formula; symmetry; case; method; remark; result
OH-terminated α-cristobalite SiO2(101) with 4.9 OH nm⁻² as single silanols; -; "reaction O-Al(iBu)2* + H2O → O-Al(iBu)(OH)* + isobutane (co-reactant's ligand exchange; following O-H* + Al(iBu)3 → O-Al(iBu)2* + isobutane; the grafted Al is bonded to one O and one OH of the surface), 1.63 nm² cell"; rev-vdW-DF2//r²SCAN+rVV10; "not checked against measurements; includes a rearrangement of the surface"; reactant Ead (negative for exothermic adsorption) -0.84 eV
elemental silicon; -; Bi at a substitutional site next to Se at a substitutional site, in its lowest form at each charge; DFT-HSE06; -; "lowest eigenvalue of the elastic dipole tensor in charge state 0 (positive for lattice expansion) 8.2 eV; second-largest principal component of the elastic dipole tensor for charge state 0 (positive if the defect expands the lattice) 8.2 eV; highest principal component of the elastic dipole tensor, P_max (charge state 0, positive for expansion of the host) 15.1 eV"
beta-Ga2O3; C2/m; Sr on Ga's site, octahedral Ga site, charge -1, no free-carrier scattering, 1e20 defects/cm³, averaged over directions; r²SCAN + T-matrix and Boltzmann transport; "this method missed its lab check on dopants that give free carriers; the defect's scattering is probably a little low"; "κph at T = 200 K 20.8 W/m·K; κph at T = 400 K 10.7 W/m·K; κph at T = 600 K 7.37 W/m·K"
β-Si3N4(10-10) with surface group densities of 4.5 nm⁻² for NH2 and 4.5 nm⁻² for NH; -; "etch step (*N)2SiF2 + HF(g) + H2O(g) → (*N)SiF3 + *NH + H2O(g) (HF breaking the Si-N back bond, with H2O as the proton's relay; once the site has reacted with 1 HF), 1.32 nm² cell"; HSE06-D3(BJ)//r²SCAN+rVV10; -; "calculated Eg of the thin slab before reaction, surface states included 4.73 eV; highest occupied level of the slab relative to the vacuum level before reaction -5.59 eV; pre-reaction lowest unoccupied energy level of the slab with respect to vacuum -0.86 eV; calculated electronic gap of the thin slab model at the TS geometry, counting surface states 5.01 eV; calculated thin-slab band gap including surface states after the reaction step and removal of any gaseous product 4.83 eV; highest occupied energy level of the slab relative to vacuum after the reaction step and removal of any gaseous product -5.78 eV"
solid Fe(C9H10BN6)2 (C9H10BN6 has SMILES c1cnn([BH-](n2cccn2)n2cccn2)c1); -; molecular crystal, space group P21/c, 4 formula units per primitive cell; rev-vdW-DF2; "this method missed its lab check on differences between like compounds; this functional's sublimation energies depend on the pseudopotentials"; "sublimation energy at 0 K without ZPE 139.0 kJ/mol; Δ_subH at 298 K (approximated by static Δ_subE − 2RT) 134.0 kJ/mol; ΔE (crystal → unrelaxed gas-phase molecules) 146.2 kJ/mol; energy change on relaxing an isolated molecule from its crystal geometry -7.2 kJ/mol"
tausonite (strontium titanium trioxide); -; Na-on-Ti substitution; DFT-HSE06; a further charge may be stable; upper limit of the stable charge-state range 1 e
freestanding (100)-oriented Hf0.5Zr0.5O2 thin film 6 cation layers thick, cut from the ferroelectric orthorhombic Pca2_1 phase; -; polar axis c, Hf and Zr in alternate planes, with 1 H2O taken up on each face per 26 Å² cell; HSE06 on r²SCAN+rVV10 geometries; "the same calculation in r2SCAN+rVV10 missed its lab check; the bare film is only metastable"; E_ads per H2O on the clean slab (negative if exothermic) -1.685 eV
diamond (carbon); -; Mg at a substitutional site next to O at a substitutional site, charge 0, C1 but nearly Cs symmetry; DFT-r2SCAN; the ground state's spin is unsure; "mean O–C distance (defect O to 2 C neighbours) 1.425 Å; net integrated spin magnetization 2 μB"
O vacancy with 2 added F atoms near the amorphous HfO2/amorphous SiO2 interface; -; 2.7 Å into the amorphous HfO2 from interface 1; DFT-HSE06; one site in one model; "total spin moment in charge state +1 1 μB; peak single-atom spin from Hirshfeld population analysis, on O, in the +1 charge state 0.71 μB"
aluminium nitride; -; S-on-N substitution next to a S-on-N substitution, charge -1, spin 1/2, about Cs symmetry, nucleus: S with 4 Al at 2.21 to 2.37 Å, part of the defect, 3.35 Å from the atom with the most spin; DFT-HSE06; the isotropic part lacks core polarization; "smallest-magnitude principal value of the ³³S hyperfine tensor 0.44 MHz; ³³S HFC tensor principal component (intermediate in magnitude) 0.50 MHz; largest-magnitude principal component of A(³³S) 0.67 MHz"
the reaction MoO2(acac)2* → MoO2(acac)* + acac* on Mo(321); -; acac: acetylacetonate; rev-vdW-DF2; "this method missed its lab check; the barrier may be far too high, as the path may not begin at the reactant's lowest pose; no saddle, as the path falls straight to the products"; "activation energy along the proposed path, from the adsorbed reactant 0.45 eV; highest energy on the proposed pathway, relative to the vapour-phase reactant -6.72 eV"
HCOOH* → HCOO* + H* on Ir(111) already carrying 7.8 × 10¹⁴ Cl adatoms/cm²; -; 1.03 nm² cell; r²SCAN+rVV10//rev-vdW-DF2; "the same calculation in rev-vdW-DF2 missed its lab check on clean surfaces' barriers; the search may have missed a lower arrangement of the layer; it binds differently on the clean surface"; ΔEa,app (covered − clean), with gas-phase reference states 1.15 eV